Calculated properties

* reaction W(C6H6)2(g) + 12/17 (CH3)3CNH2(g) → W(s) + 42/17 chd(g) + 6/17 N2(g), chd: 1,3-cyclohexadiene: r2SCAN+rVV10//rev-vdW-DF2 (remark: this method missed its lab check, putting depositions too far uphill) electronic reaction energy ΔEr -0.20 eV, reaction free energy at 200 °C with each gas at 1 bar -1.17 eV, reaction free energy at 300 °C with each gas at 1 bar -1.36 eV, reaction free energy at 400 °C with each gas at 1 bar -1.55 eV